DFT results

AlN(10-10), with one F on each top Al and one H on each top N, surface Al atom (bonded to 3 N, and to Cl of the adsorbate; 1.5 Å below the adsorbate-free surface's top heavy atom) beside reacted SiH2Cl2 (split into ClFH2Si (with F from the slab, with no bond to the surface) and Cl (on Al)), areal coverage of 1.08 per square nanometer by HSE06 ΔSCF on r²SCAN+rVV10 geometries (remark: its lab check passed, but had no case like this; its calibration, in a metal, may not carry over; other products may be lower) => core-level Al 2p3/2 binding energy (from the vacuum level of the adsorbate-free surface, calibrated to one measured line) 80.39 eV
bare α-Al2O3 (0001) substrate, surface Al atom (bonded to 3 O, and to F of the adsorbate; 0.2 Å above the adsorbate-free surface's top heavy atom) beside intact adsorbed CH3F, areal coverage of 0.73 per square nanometer by PBEsol ΔSCF on r²SCAN+rVV10 geometries (remark: its lab check passed, but had no case like this; its calibration, in a metal, may not carry over) => core-level Al 2p3/2 binding energy (from the vacuum level of the adsorbate-free surface, calibrated to one measured line) 78.80 eV
uncovered (111) face of aluminum, surface Al atom (bonded to 2 Al, and to O and C of the adsorbate; 1.1 Å above the adsorbate-free surface's top heavy atom) beside the adsorbed product of the step OMe* → O* + CH3* (earlier: OMe is adsorbed alone), areal coverage of 0.91 per square nanometer by r²SCAN ΔSCF on r²SCAN+rVV10 geometries (remark: its lab check passed, but had no case like this; the product may have lower forms) => core-level Al 2p3/2 binding energy (from the Fermi level, calibrated to one measured line) 73.01 eV, core-level Al 2p3/2 binding-energy shift (relative to the substrate's own line) 0.36 eV, initial-state part of the Al 2p3/2 shift (relative to the substrate's own line) -0.02 eV, final-state (screening) part of the Al 2p3/2 shift (relative to the substrate's own line) 0.38 eV